- orthorhombic TiGeO4(0 1 0) slab (space group Cmmm), 9.8 Å slab: DFT (PBE) specific surface energy 1.0 J/m2
- C54 titanium disilicide(0 1 0) slab (space group Fddd), 10.3 Å slab: DFT (PBE) specific surface energy 1.9 J/m2
- cubic Li2AuGe (space group F-43m): revTPSS (remark: doubtful: the k-mesh, or the interpolation on it, may be too coarse) average DOS within approximately ±0.4 eV of the Fermi level 0.241 states/eV per atom
- orthorhombic TaTi3Si2Ge2 (space group Pmmm), neutral Ta vacancy, 32-atom supercell, elemental reference states: r2SCAN meta-GGA (remark: doubtful: it includes the strain energy of another functional's geometry) E_f 1.2 eV
- rhombohedral ordered LiTa0.5Nb0.5O3 (space group R-3): MACE-MPA-0+D3(BJ) (machine-learned potential) (remark: without LO-TO splitting) top zone-centre optical mode 898 1/cm
- ordered TiSnS2Te0.5Se1.5, nanosheet: MACE-MPA-0 (machine-learned potential) alloy formation energy referenced to the corresponding TiSnS2Se2 and TiSnS2Te2 sheets 5.382 meV atom⁻¹
- Cd2SSe (space group P3m1), P substituting for S, 1 in 9: HSE06 hybrid DFT (remark: doubtful: the step to a band edge, which was taken from another method's bands, may not hold here) calculated HOMO-LUMO energy gap ΔEHL 0.118 eV
- α-zirconium, Ti substitutional, substitution level 1/36: r2SCAN meta-GGA average DOS within approximately ±0.4 eV of the Fermi level 1.050 states/eV per atom
- orthorhombic PdAuSn8(0 1 0) slab (space group C222), 11.7 Å slab: WC (remark: doubtful: it includes the strain energy of another functional's geometry) specific surface energy 0.5 J/m2
- tetragonal Li3In (space group I4/mmm): r2SCAN meta-GGA calculated band-gap energy 0.0 eV
- zinc-blende gallium arsenide(1 1 0) slab, 18.1 Å slab: r2SCAN meta-GGA calculated band-gap energy 1.2 eV [experiment: bulk GaAs (F-43m): band gap 1.42 eV (300 K, bulk)]
- tetragonal Ba2HfTaO6 (space group P4/mmm), N dopant on an O site (next to 2 Ta), 3.33% N doping: DFT (PBEsol) average DOS within approximately ±0.4 eV of the Fermi level 0.164 states/eV per atom